Calculated properties

1. IrTe2 on Si(001): r²SCAN with HSE06 band edges (remark: this method failed its lab check) n-type barrier height 0.59 eV, p-type barrier height 0.53 eV
2. amorphous Y0.9Nb0.1O1.6 on GaN: r²SCAN with hybrid band edges (remark: a learned potential made the glass; this method failed a lab check: barrier for electrons) conduction-edge offset (Y0.9Nb0.1O1.6 relative to GaN) 1.251 eV
3. Pd3B on top of indium phosphide (110): r²SCAN with HSE06 band edges (remark: this method failed its lab check) n-type barrier height 0.26 eV, p-type barrier height 1.07 eV
4. Sb substituting for Si at the NiSi(101)/Si(111) interface, 1.95·10¹⁴ at./cm²: HSE06 (remark: an idealized interface; the same calculation in r2SCAN failed its lab check) n-type Schottky barrier height 0.59 eV, φB,p 0.57 eV
5. D022 NbGa3(001)/orthorhombic zinc orthostannate (001) [spinel (100)] stack: r²SCAN+rVV10 with HSE06 band edges (remark: this method failed a lab check: a barrier's change between two metals on one substrate) n-type barrier height 0.29 eV, p-type barrier height 2.52 eV
6. tungsten disulfide monolayer in contact with aluminum(111): r²SCAN+rVV10 with HSE06 band edges (remark: this method failed a lab check: a barrier's change between two contacts, against spectra) n-type barrier height 0.527 eV, p-type barrier height 1.539 eV
7. Pd on InAlAs2(001): r²SCAN with HSE06 band edges (remark: this method failed a lab check: a barrier's change between two contacts on one III–V crystal; this method failed a lab check: a barrier's change between two nitrides or other such compounds on Si or Ge) n-type barrier height 0.60 eV, p-type barrier height 0.76 eV
8. Lu3Si5 on top of Ga2AsP(001): r²SCAN with HSE06 band edges (remark: this method failed a lab check: a barrier's change between two contacts on one III–V crystal; this method failed a lab check: a barrier's change between two nitrides or other such compounds on Si or Ge) n-type barrier height 1.07 eV, p-type barrier height 0.74 eV
9. rhodium monotelluride on top of c-BN(110): r²SCAN with HSE06 band edges (remark: this method failed its lab check) n-type barrier height 2.74 eV, p-type barrier height 3.04 eV
10. cubic titanium nitride (100)/orthorhombic barium zinc oxysulfide (010) stack: r²SCAN+rVV10 with HSE06 band edges (remark: this method failed a lab check: a barrier's change between two metals on one substrate) n-type barrier height 0.26 eV, p-type barrier height 3.12 eV
11. Hf5Sn3 on top of germanium(111): r²SCAN with HSE06 band edges (remark: this method failed its lab check) n-type barrier height 0.44 eV, p-type barrier height 0.22 eV
12. Pd3Pb on top of silicon(001): r²SCAN with HSE06 band edges (remark: this method failed its lab check) n-type barrier height 0.60 eV, p-type barrier height 0.52 eV
13. iridium ditelluride on top of c-BN(110): r²SCAN with HSE06 band edges (remark: this method failed its lab check) n-type barrier height 2.99 eV, p-type barrier height 2.79 eV
14. cubic hafnium nitride (100)/triclinic In4Sn3O12(01-1) stack: r²SCAN+rVV10 with HSE06 band edges (remark: this method failed a lab check: a barrier's change between two metals on one substrate) n-type barrier height -0.57 eV, p-type barrier height 3.35 eV
15. titanium disilicide (010) [Cmcm]/tetragonal Sr4As2O(001) stack: r²SCAN+rVV10 with HSE06 band edges (remark: this method failed a lab check: a barrier's change between two metals on one substrate) n-type barrier height 0.20 eV, p-type barrier height 1.55 eV
16. cubic tantalum nitride (100)/hexagonal SrP(10-10) stack: r²SCAN+rVV10 with HSE06 band edges (remark: this method failed a lab check: a barrier's change between two metals on one substrate) n-type barrier height 0.15 eV, p-type barrier height 0.99 eV
17. cubic ScPt3(111)/trigonal silica(10-10) stack: r²SCAN+rVV10 with HSE06 band edges (remark: this method failed a lab check: a barrier's change between two metals on one substrate) n-type barrier height 3.99 eV, p-type barrier height 3.87 eV
18. a-Y0.7P0.3O1.8/SiGe interface: r²SCAN with hybrid band edges (remark: a learned potential made the glass; this method failed its lab check) conduction-edge offset (Y0.7P0.3O1.8 relative to SiGe) 2.742 eV, valence-edge offset (hole barrier) 3.435 eV
19. ScNiGa2 on top of 3C-SiC(001): r²SCAN with HSE06 band edges (remark: this method failed its lab check) n-type barrier height 0.42 eV, p-type barrier height 1.80 eV
20. cubic YZn(110)/tetragonal SrCu2O2(100) stack: r²SCAN+rVV10 with HSE06 band edges (remark: this method failed a lab check: a barrier's change between two metals on one substrate) n-type barrier height 0.94 eV, p-type barrier height 2.16 eV
21. a-P0.6Hf0.4O2.3/4H-SiC interface: r²SCAN with hybrid band edges (remark: a learned potential made the glass; this method failed a lab check: barrier for electrons) conduction-edge offset (P0.6Hf0.4O2.3 relative to 4H-SiC) 2.921 eV
22. tetragonal PdHg(110)/monoclinic ditellurium pentoxide (001) stack: r²SCAN+rVV10 with HSE06 band edges (remark: this method failed a lab check: a barrier's change between two metals on one substrate) n-type barrier height 0.25 eV, p-type barrier height 3.08 eV
23. Au(001) on LiYF4(112) (scheelite structure): r²SCAN+rVV10 with HSE06 band edges n-type barrier height 4.77 eV
24. gadolinium diboride on top of 4H-SiC(000-1): r²SCAN with HSE06 band edges (remark: this method failed its lab check; 4f levels left out) n-type barrier height 2.16 eV, p-type barrier height 0.97 eV
25. iron monostannide on top of SiGe(001): r²SCAN with HSE06 band edges (remark: this method failed its lab check) n-type barrier height 0.68 eV, p-type barrier height 0.36 eV
26. chromium(110) bonded to polar orthorhombic hafnia-structured hafnium oxide (210): r²SCAN+rVV10 with HSE06 band edges n-type barrier height 2.33 eV
27. AlB2-type yttrium disilicide (10-11)/monoclinic niobium pentoxide (100) stack: r²SCAN+rVV10 with HSE06 band edges (remark: this method failed a lab check: a barrier's change between two metals on one substrate) n-type barrier height 0.30 eV, p-type barrier height 3.81 eV
28. tin monosulfide monolayer in contact with scandium(10-10): r²SCAN+rVV10 with HSE06 band edges (remark: the sheet didn't stay whole; this method failed a lab check: a barrier's change between two contacts, against spectra) n-type barrier height 0.801 eV, p-type barrier height 1.337 eV
29. LaPt5 on top of aluminum nitride (000-1): r²SCAN with HSE06 band edges (remark: this method failed its lab check) n-type barrier height 3.52 eV, p-type barrier height 2.09 eV
30. hexagonal carbon(0001)/hexagonal molybdenum ditelluride (0001) stack: r²SCAN+rVV10 with HSE06 band edges (remark: this method failed a lab check: a barrier's change between two metals on one substrate) n-type barrier height 0.63 eV, p-type barrier height 0.58 eV
31. cubic iridium(110)/orthorhombic LaAsTe(001) stack: r²SCAN+rVV10 with HSE06 band edges (remark: this method failed a lab check: a barrier's change between two metals on one substrate) n-type barrier height -0.14 eV, p-type barrier height 0.59 eV
32. Zr2Pd on top of aluminum nitride (10-10): r²SCAN with HSE06 band edges (remark: this method failed its lab check) n-type barrier height 2.39 eV, p-type barrier height 3.22 eV